First-principles data

bare monoclinic ZrO2(-111), ordered monolayer of the thiol C2H6S (R-SH → RS* + H*, R = ethyl, H* on a surface anion), 4.51 molecules per nm², 2 per cell by rev-vdW-DF2 (remark: this kind of calculation missed its lab check; such changes were mostly too negative; protons moved, so the layer isn't quite the equation's product) -> change in work function after coating, taken as the vacuum-level step with band bending neglected -1.44 eV
amorphous SiBCN containing 8 atomic percent hydrogen (modeled as Si₂₈B₂₄N₅₄C₈H₁₀), one He atom, transition state at the bottleneck of one simulation cell, in a ring of 5 Si, 2 B and 7 N atoms, centered 1.64 Å from the nearest atom of the unperturbed glass, shortest contact He–H 1.75 Å by r2SCAN+rVV10 (remark: the glass is a bond-switching model) -> highest harmonic frequency of the guest (host atoms fixed) 450 cm⁻¹, 2nd highest harmonic frequency of the guest (host atoms fixed) 300 cm⁻¹
amorphous SiO₂ with an amorphous ZrO₂ overlayer, O atom (bonded to 3 Zr at 2.04 to 2.10 Å; 6.1 Å into the amorphous ZrO2 from the interface) in a stack by r2SCAN ΔSCF on HSE06 geometries (remark: atoms' shifts narrowly missed their lab check; one small model of the interface) -> ΔE_B(O 1s) referenced to the average line position inside the a-ZrO₂ layer -0.05 eV
a-InGaZnO (In:Ga:Zn = 1:1:4), O atom (neighbours Ga at 1.82 Å (which has 4 O), Zn at 1.98 Å (4 O), Zn at 2.04 Å (4 O), Zn at 2.13 Å (5 O)), defect-free quenched configuration #3, spectral broadening 1 eV, measured ZnO peak used as the energy calibration standard by r2SCAN with a full core hole (remark: such values missed their lab check; a learned potential made the glass) -> O K-edge absorption threshold (taken at a cross-section of 0.25 Mb) 532.36 eV, centroid energy of the O K-edge absorption spectrum between 528 and 548 eV 538.78 eV, energy of the 1st of 3 peaks in the oxygen K-edge X-ray absorption spectrum 535.8 eV, O K-edge photoabsorption peak location (no. 2 of 3) 538.7 eV, O K-edge absorption peak energy (3rd of 3 peaks) 542.5 eV
F interstitial in amorphous In-Ga-O (In:Ga = 1:1), fluoride site at q = -1, F–In bond lengths 2.26 and 2.30 Å, Fermi level at the CBM, referenced to ½F₂ by DD-PBE0 (remark: a learned potential made the glass; not checked against measurements; one site in one model) -> E^f (q = -1) -3.27 eV
polar orthorhombic (Pca21) ZrO2 with Sn on 25% of the cation sites, stress-free, one quasi-random Zr24Sn8O64 cell, single domain, axis 1 the long one and 3 along the polarization as counted from fluorite by r2SCAN (remark: not checked against measurements; uncertain, as one strain is very soft) -> piezoelectric strain constant d33 -12.6 pm/V, piezoelectric strain constant d31 -50.9 pm/V, piezoelectric strain constant d32 3.7 pm/V, piezoelectric strain constant d15 -25.0 pm/V, piezoelectric strain constant d24 3.8 pm/V
Ru(cyclo[CCHCHCHCHCH]) adsorbed on Al-terminated RuAl(100) by RPBE//rev-vdW-DF2 (remark: the same calculation in rev-vdW-DF2 missed its lab check) -> formation energy (reference species: Ru(s), CH₄(g), H₂(g)) 8.05 eV
Σ97 (940)[001] symmetric tilt grain boundary in fcc Al by PBEsol (remark: the same calculation in r2SCAN missed its lab check) -> grain boundary formation energy 0.603 J m⁻²